Simulation summary

r2SCAN+rVV10 run on NH4In(HPO3)2 (space group P63mc) finished: electron mass (in the ab plane) = 0.55 m_e, electron mass (along c) = 1.6 m_e
r2SCAN+rVV10 run on Ba3 S2 Se1 (space group P-3m1, No. 164) finished: mean Bader basin volume (Ba) = 28.0 Å³, mean Bader basin volume (Se) = 42.4 Å³, mean Bader basin volume (S) = 38.0 Å³
r2SCAN run on Hf4 In1 N3 (space group P63/mmc, No. 194) finished: states at the Fermi level per eV per atom of its element (In 5s) = 0.028, states at the Fermi level per eV per atom of its element (In 5p) = 0.097, states at the Fermi level per eV per atom of its element (Hf 5d) = 0.35, states at the Fermi level per eV per atom of its element (N 2p) = 0.054
r2SCAN+rVV10 run on Ba1 Be1 Cl4 (space group P21/m, No. 11) finished: nearest neighbours (Be–Cl) = 2.01 Å, nearest neighbours (Ba–Cl) = 3.10 Å
r2SCAN run on Ba1 Ca1 Mg1 Zn1 (space group F-43m, No. 216) finished: nearest neighbours (Ba–Mg) = 3.49 Å, nearest neighbours (Ba–Zn) = 3.49 Å, nearest neighbours (Ca–Mg) = 3.49 Å
r2SCAN run on Al1 Cu1 Ni2 (space group Cmmm, No. 65) finished: field gradient Vzz (Ni) = 3.51 ×10²¹ V/m², field gradient's asymmetry (Ni) = 0.83, quadrupole coupling size (Ni) = 13.7 MHz, highest NQR line (Ni) = 7.62 MHz, field gradient Vzz (Cu) = 1.29 ×10²¹ V/m², field gradient's asymmetry (Cu) = 0.23
r2SCAN shifted to the HSE06 gap run on C2 Ca1 Na2 O6 (space group R-3, No. 148) finished: refractive index at 589 nm (across c) = 1.62, refractive index at 589 nm (along c) = 1.47; vs measured: C2 Ca1 Na2 O6 (zemkorite): refractive index 1.535 (at 589 nm, in the basal plane, natural, K-bearing), refractive index 1.513 (at 589 nm, along c, natural, K-bearing)
r2SCAN run on Ga2 Ni2 Sr1 (space group I4/mmm, No. 139) finished: absorption of a small sphere in water (400 to 700 nm) = 27 μm²/μm³, absorption of a small sphere in water (700 to 1350 nm) = 7.1 μm²/μm³
r2SCAN run on Heusler MgNi2Sn finished: states at the Fermi level per eV per atom of its element (Ni 3d) = 0.59, states at the Fermi level per eV per atom of its element (Sn 5s) = 0.055, states at the Fermi level per eV per atom of its element (Sn 5p) = 0.43
r2SCAN shifted to the HSE06 gap run on F6 Pd1 Yb1 (space group R-3, No. 148) finished: refractive index at long wavelengths = 1.78, electronic permittivity = 3.18, refractive index at 589 nm = 1.98, birefringence at long wavelengths = 0.273, birefringence at 589 nm = 0.625, onset of direct absorption at 1 per μm = 2.58 eV
r2SCAN run on Ni1 Zr3 (space group Pnma, No. 62) finished: volume = 20.1 Å³/atom
r2SCAN run on As1 N1 Ni2 Sr1 (space group Cmcm, No. 63) finished: largest spin moment within a sphere = 0.58 μB, best other order less best altermagnet = -15 meV per magnetic atom
HSE06 run on Ca1 Sn2 Sr1 Te4 (space group P2/m, No. 10) finished: calculated band gap = 1.55 eV
r2SCAN run on Ga3 Ir4 Mg1 (space group R-3m, No. 166) finished: mean interband ε2 from 800 to 2500 nm = 18
r2SCAN run on Li1 N1 Pa1 Se1 (space group R-3m, No. 166) finished: sizes of spin moments (with spin-orbit coupling, Pa) = 0.40 μB
r2SCAN+rVV10 run on Cl7 Cu2 Pb2 (space group C2/m, No. 12) finished: net moment = 0.09 μB/atom
r2SCAN run on Ga1 In1 Mg4 (space group C2/m, No. 12) finished: states at the Fermi level per eV per atom of its element (In 5s) = 0.099, states at the Fermi level per eV per atom of its element (In 5p) = 0.35, states at the Fermi level per eV per atom of its element (Ga 4s) = 0.083, states at the Fermi level per eV per atom of its element (Ga 4p) = 0.37
r2SCAN run on VRh2Al3 (space group P4/mmm) finished: resistivity times mean free path along worst axis = 36.5 ×10⁻¹⁶ Ω m²
r2SCAN+rVV10 run on In1 Na3 Pu3 Se8 (space group R-3m, No. 166) finished: states at the Fermi level = 0.57 per eV per atom
r2SCAN run on Au1 F6 K1 (space group R-3m, No. 166) finished: mean Bader charge (K) = 0.93 e, mean Bader charge (Au) = 2.21 e, mean Bader charge (F) = -0.52 e
r2SCAN+rVV10 shifted to the HSE06 gap run on Ga3 Na2 Sb3 (space group Pnma, No. 62) finished: refractive index at long wavelengths = 3.75, electronic permittivity = 14.0, refractive index at 589 nm = 5.04, birefringence at long wavelengths = 0.276, birefringence at 589 nm = 0.205, onset of direct absorption at 1 per μm = 1.15 eV
r2SCAN run on Pt3In2Si (space group Cmcm) finished: mean Bader charge (Pt) = -0.99 e, mean Bader charge (In) = 0.86 e, mean Bader charge (Si) = 1.25 e
r2SCAN+rVV10 run on Nb1 P4 Rb6 (space group P63mc, No. 186) finished: plasma frequency = 0.44 eV, rms Fermi velocity = 0.47 ×10⁵ m/s, resistivity times mean free path = 137 ×10⁻¹⁶ Ω m², lowest plasma frequency = 0.42 eV, highest plasma frequency = 0.49 eV, resistivity times mean free path along best axis = 116 ×10⁻¹⁶ Ω m²
r2SCAN+U run on BaCaVF6 (space group P-31c) finished: site moments (V) = 2.28 μB
r2SCAN run on Ga5 Nb2 (space group P4/mbm, No. 127) finished: energy of formation = -0.31 eV/atom
r2SCAN+rVV10 shifted to the HSE06 gap run on Bi1 Cs1 Rb2 (space group Fm-3m, No. 225) finished: refractive index at long wavelengths = 2.77, electronic permittivity = 7.67, refractive index at 589 nm = 3.37, onset of direct absorption at 1 per μm = 1.08 eV, calculated onset above band gap = 0.15 eV, onset of direct absorption at 10 per μm = 1.71 eV
r2SCAN run on Au4 Ge1 In1 Sb2 (space group Fmmm, No. 69) finished: energy of formation = -0.01 eV/atom
r2SCAN run on Nb1 Ru1 Ta2 (space group P4/mmm, No. 123) finished: mean interband ε2 from 800 to 2500 nm = 46
r2SCAN+U run on VO2 (space group I4/m) finished: hole mass (in the ab plane) = 2.7 m_e, hole mass (along c) = 1.2 m_e
r2SCAN run on Ta3Zn3C (space group Fd-3m) finished: reflectance (450 nm) = 47 %, reflectance (550 nm) = 48 %, reflectance (633 nm) = 50 %, reflectance (650 nm) = 50 %
r2SCAN run on Ca4 O6 Pt1 (space group R-3c, No. 167) finished: mean electron mass = 2.90 m_e
r2SCAN run on Ca1 Ge1 Ni2 Si1 (space group I4mm, No. 107) finished: mean interband ε2 from 800 to 2500 nm = 24